DFT results

With SevenNet-0 (machine-learned potential), we obtain for V$_{2}$C (Fd$\bar{3}$m) a formation energy from the elements of -0.5 eV/atom. In the lab, V2C (β, hexagonal, P63/mmc) shows a formation enthalpy of -147.4 kJ/mol (298 K).
With r2SCAN+SOC, we obtain for YCN (C2/m) (remark: doubtful: it includes the strain energy of another functional's geometry) a formation energy from the elements of -0.8 eV/atom.
With r2SCAN, we obtain for KCdI$_{3}$ (Pm$\bar{3}$m) a formation energy from the elements of -1.2 eV/atom.
With PBEsol, we obtain for Ca$_{2}$SbNbTe$_{6}$ (P$\bar{3}$m1) a formation energy from the elements of -0.4 eV/atom.